r²SCAN+rVV10 shifted to the HSE06 gap gives C10H9BrN4S [P-1, triclinic] a direct optical absorption onset E_onset at 1 μm⁻¹ of 3.29 eV, a calculated energy difference ΔE (absorption onset minus band gap) of 0.03 eV, a direct optical absorption onset E_onset at 10 μm⁻¹ of 3.40 eV, a direct-transition absorption coefficient α(589 nm) of 0.00 per μm and an ideal solar conversion efficiency of a 0.5 micron thick PV cell without phonon-assisted absorption of 2.3 %.
r²SCAN shifted to the HSE06 gap predicts that NaAg2YF6 [C2/m] has a direct optical absorption onset E_onset at 1 μm⁻¹ of 4.95 eV, a calculated energy difference ΔE (absorption onset minus band gap) of 0.57 eV, a direct optical absorption onset E_onset at 10 μm⁻¹ of 7.34 eV, a direct-transition absorption coefficient α(589 nm) of 0.00 per μm and an ideal solar conversion efficiency of a 0.5 micron thick PV cell without phonon-assisted absorption of 0.0 %.
r²SCAN shifted to the HSE06 gap gives SnTaV3O12 [R3c] a direct optical absorption onset E_onset at 1 μm⁻¹ of 4.18 eV, a calculated energy difference ΔE (absorption onset minus band gap) of 0.15 eV, a direct optical absorption onset E_onset at 10 μm⁻¹ of 4.62 eV, a direct-transition absorption coefficient α(589 nm) of 0.00 per μm and an ideal solar conversion efficiency of a 0.5 micron thick PV cell without phonon-assisted absorption of 0.0 %.
r²SCAN shifted to the HSE06 gap predicts that hambergite (Be2(BO3)(OH)) has a direct optical absorption onset E_onset at 1 μm⁻¹ of 8.40 eV, a calculated energy difference ΔE (absorption onset minus band gap) of 0.62 eV, a direct optical absorption onset E_onset at 10 μm⁻¹ of 9.33 eV, a direct-transition absorption coefficient α(589 nm) of 0.00 per μm and an ideal solar conversion efficiency of a 0.5 micron thick PV cell without phonon-assisted absorption of 0.0 %.
r²SCAN shifted to the HSE06 gap gives Cs2Ce(AsO4)2 [I4_1/amd, tetragonal] a direct optical absorption onset E_onset at 1 μm⁻¹ of 3.09 eV, a calculated energy difference ΔE (absorption onset minus band gap) of 0.03 eV, a direct optical absorption onset E_onset at 10 μm⁻¹ of 3.19 eV, a direct-transition absorption coefficient α(589 nm) of 0.00 per μm and an ideal solar conversion efficiency of a 0.5 micron thick PV cell without phonon-assisted absorption of 3.7 %.
r²SCAN+rVV10 shifted to the HSE06 gap gives CsK2LaCl6 [R3, rhombohedral] a direct optical absorption onset E_onset at 1 μm⁻¹ of 6.77 eV, a calculated energy difference ΔE (absorption onset minus band gap) of 0.13 eV, a direct optical absorption onset E_onset at 10 μm⁻¹ of 6.83 eV, a direct-transition absorption coefficient α(589 nm) of 0.00 per μm and an ideal solar conversion efficiency of a 0.5 micron thick PV cell without phonon-assisted absorption of 0.0 %.
r²SCAN shifted to the HSE06 gap gives Bi4O5F2 [P-1, triclinic] a direct optical absorption onset E_onset at 1 μm⁻¹ of 3.81 eV, a calculated energy difference ΔE (absorption onset minus band gap) of 0.31 eV, a direct optical absorption onset E_onset at 10 μm⁻¹ of 4.24 eV, a direct-transition absorption coefficient α(589 nm) of 0.00 per μm and an ideal solar conversion efficiency of a 0.5 micron thick PV cell without phonon-assisted absorption of 0.2 %.
r²SCAN shifted to the HSE06 gap gives Nd2W3O12 (neodymium(III) tungstate) [C2/c, monoclinic] (remark: 4f levels left out) a direct optical absorption onset E_onset at 1 μm⁻¹ of 5.53 eV, a calculated energy difference ΔE (absorption onset minus band gap) of 0.25 eV, a direct optical absorption onset E_onset at 10 μm⁻¹ of 5.66 eV, a direct-transition absorption coefficient α(589 nm) of 0.00 per μm and an ideal solar conversion efficiency of a 0.5 micron thick PV cell without phonon-assisted absorption of 0.0 %.
r²SCAN shifted to the HSE06 gap gives Na4LiReO6 [C2/m, monoclinic] a direct optical absorption onset E_onset at 1 μm⁻¹ of 3.86 eV, a calculated energy difference ΔE (absorption onset minus band gap) of 0.27 eV, a direct optical absorption onset E_onset at 10 μm⁻¹ of 4.20 eV, a direct-transition absorption coefficient α(589 nm) of 0.00 per μm and an ideal solar conversion efficiency of a 0.5 micron thick PV cell without phonon-assisted absorption of 0.2 %.
r²SCAN+rVV10 shifted to the HSE06 gap gives SnCO3 (stannous carbonate) [Pnma, orthorhombic] a direct optical absorption onset E_onset at 1 μm⁻¹ of 5.13 eV, a calculated energy difference ΔE (absorption onset minus band gap) of 0.35 eV, a direct optical absorption onset E_onset at 10 μm⁻¹ of 5.17 eV, a direct-transition absorption coefficient α(589 nm) of 0.00 per μm and an ideal solar conversion efficiency of a 0.5 micron thick PV cell without phonon-assisted absorption of 0.0 %.
r²SCAN+rVV10 shifted to the HSE06 gap predicts that K6H2Cl3F [C2/m, monoclinic] has a direct optical absorption onset E_onset at 1 μm⁻¹ of 5.49 eV, a calculated energy difference ΔE (absorption onset minus band gap) of 0.20 eV, a direct optical absorption onset E_onset at 10 μm⁻¹ of 5.68 eV, a direct-transition absorption coefficient α(589 nm) of 0.00 per μm and an ideal solar conversion efficiency of a 0.5 micron thick PV cell without phonon-assisted absorption of 0.0 %.
r²SCAN shifted to the HSE06 gap predicts that Rb2SbB3O8 [P2_1/c, monoclinic] has a direct optical absorption onset E_onset at 1 μm⁻¹ of 5.99 eV, a calculated energy difference ΔE (absorption onset minus band gap) of 0.32 eV, a direct optical absorption onset E_onset at 10 μm⁻¹ of 6.60 eV, a direct-transition absorption coefficient α(589 nm) of 0.00 per μm and an ideal solar conversion efficiency of a 0.5 micron thick PV cell without phonon-assisted absorption of 0.0 %.
r²SCAN shifted to the HSE06 gap predicts that Cs2(NH3)H2 [Cm, monoclinic] has a direct optical absorption onset E_onset at 1 μm⁻¹ of 4.00 eV, a calculated energy difference ΔE (absorption onset minus band gap) of 0.08 eV, a direct optical absorption onset E_onset at 10 μm⁻¹ of 4.33 eV, a direct-transition absorption coefficient α(589 nm) of 0.00 per μm and an ideal solar conversion efficiency of a 0.5 micron thick PV cell without phonon-assisted absorption of 0.0 %.
r²SCAN+U+rVV10 shifted to the HSE06 gap predicts that NaMnInBr4 [P21/m] has a direct optical absorption onset E_onset at 1 μm⁻¹ of 3.99 eV, a calculated energy difference ΔE (absorption onset minus band gap) of 0.19 eV, a direct optical absorption onset E_onset at 10 μm⁻¹ of 4.20 eV, a direct-transition absorption coefficient α(589 nm) of 0.00 per μm and an ideal solar conversion efficiency of a 0.5 micron thick PV cell without phonon-assisted absorption of 0.0 %.
r²SCAN+U shifted to the HSE06 gap predicts that La2FeSnO6 [R-3, rhombohedral] has a direct optical absorption onset E_onset at 1 μm⁻¹ of 3.62 eV, a calculated energy difference ΔE (absorption onset minus band gap) of 0.60 eV, a direct optical absorption onset E_onset at 10 μm⁻¹ of 4.86 eV, a direct-transition absorption coefficient α(589 nm) of 0.00 per μm and an ideal solar conversion efficiency of a 0.5 micron thick PV cell without phonon-assisted absorption of 1.3 %.
r²SCAN shifted to the HSE06 gap gives NaYSi2O6 [P2_1/c, monoclinic] a direct optical absorption onset E_onset at 1 μm⁻¹ of 7.01 eV, a calculated energy difference ΔE (absorption onset minus band gap) of 0.46 eV, a direct optical absorption onset E_onset at 10 μm⁻¹ of 8.17 eV, a direct-transition absorption coefficient α(589 nm) of 0.00 per μm and an ideal solar conversion efficiency of a 0.5 micron thick PV cell without phonon-assisted absorption of 0.0 %.